{"formula": "polar orthorhombic (Pca21) ZrO2 with Ti on 12.5% of the cation sites", "case": "clamped to the polar phase's (111) plane at -2% biaxial strain, in its own lowest orientation, one quasi-random Zr28Ti4O64 cell", "xc": "HSE06 on r2SCAN+rVV10 geometries", "remark": "not checked against measurements", "theoretical band gap E_g (counting any defect levels) [eV]": 4.68}
{"formula": "bilayer of boron phosphide on WSSe (S-W-Se from the bottom) in AbA Bc stacking", "case": "site order bottom to top, uppercase = anion, coherently strained layers", "xc": "HSE06 on r2SCAN+rVV10 geometries", "remark": "not checked against measurements", "theoretical band gap E_g [eV]": 1.22}
{"formula": "layer-ordered tetragonal (P42/nmc) ZrO2 with Al on 12.5% of cation sites and compensating vacancies on 3.12% of O sites, the dopants filling adjacent cation planes in turn perpendicular to the a axis of the polar phase", "case": "variable-cell relaxation to zero stress, Zr28Al4O62 supercell", "xc": "HSE06 on r2SCAN+rVV10 geometries", "remark": "not checked against measurements", "theoretical band gap E_g (counting any defect levels) [eV]": 5.44}
{"formula": "HfO2 in the monoclinic P21/c phase, Y substituting on 6.25% of cation sites and H on 3.12% of anion sites", "case": "fully relaxed, single Hf30Y2O62H2 SQS", "xc": "HSE06 on r2SCAN+rVV10 geometries", "remark": "not checked against measurements", "theoretical band gap E_g (counting any defect levels) [eV]": 5.82}
{"formula": "bilayer of GaSe-type Ga2SSe (Se-Ga-Ga-S from the bottom) on GaS in AbbA CbbC stacking", "case": "site order bottom to top, uppercase = anion, coherently strained layers", "xc": "rev-vdW-DF2 with spin-orbit coupling", "remark": "not checked against measurements", "theoretical band gap E_g [eV]": 1.70}
{"formula": "polar orthorhombic (Pca21) HfO2 with Mg on 6.25% of the cation sites and compensating vacancies on 3.12% of the O sites", "case": "(111) film at 0% biaxial strain, one quasi-random Hf30Mg2O62 cell, uniform polarization reversal through the tetragonal structure", "xc": "HSE06 on r2SCAN+rVV10 geometries", "remark": "the tetragonal structure is distorted", "theoretical band gap E_g (at the transition state) [eV]": 5.86}
{"formula": "wurtzite AlN with Zr on 6.25% of the cation sites and compensating vacancies on 2.08% of the cation sites", "case": "(0001) film at +2% biaxial strain, one quasi-random Al44Zr3N48 cell, lowest unconstrained path found for polarization reversal in 48 formula units", "xc": "HSE06 on r2SCAN+rVV10 geometries", "theoretical band gap E_g (at the transition state) [eV]": 3.61}
{"formula": "perovskite BaTiO3 with 1 Zn for Ti and 1 O vacancy in 8 formula units", "case": "lowest arrangement found, stress-free, space group Cm", "xc": "DFT (LDA)", "remark": "not checked against measurements", "theoretical band gap E_g [eV]": 1.55}